Computed values

According to r2SCAN meta-GGA, tetragonal rutile VO2 (-2.25% uniaxial strain along [110], other dimensions held) has a density of states within about 0.2 eV of the Fermi energy of 0.448 states/eV per atom, a degree of spin polarisation around EF of 100 %, a largest on-site spin moment of 0.966 μB, a total energy per atom referenced to zero strain of 8.647 meV atom⁻¹ and a uniaxial stress (+ tensile, − compressive) of -13.16 GPa. At the PET-OMat-S (machine-learned potential) level, Pb4CuSe2Te3 [I4mm, No. 107] shows a volume per atom of 30 Å³/atom. According to HSE06 hybrid DFT, ZrNb5C4 [P3m1] has a frequency of the lowest Γ-point optical mode (negative values denote imaginary frequencies) of -72.14 cm^-1. According to DFT (PBEsol), PbCd2SeTe2 [Cm, No. 8] has an average electron effective mass of 0.33 m_0. According to r2SCAN+D3(BJ), TaW3SSe7 [P3m1] (-0.5% uniaxial strain along [11-20]) has a density of states within about 0.4 eV of the Fermi energy of 0.197 states/eV per atom, a total energy per atom referenced to zero strain of 0.312 meV atom⁻¹ and a uniaxial stress (+ tensile, − compressive) of -0.930 GPa. At the SCAN+rVV10 level, C26H20N2O4Se4 [C2/c, No. 15] shows an average electron effective mass of 2.25 m_0. At the DFT (PBEsol) level, Ta2VFe3 [R-3m] (spins 120° order) shows a volume per atom of 13 Å³/atom. According to DFT (PBEsol), higher manganese silicide Mn4Si7 (+1.6% uniaxial strain along [001], other dimensions held) (remark: without LO-TO splitting) has a highest Γ-point phonon frequency of 531 cm^-1.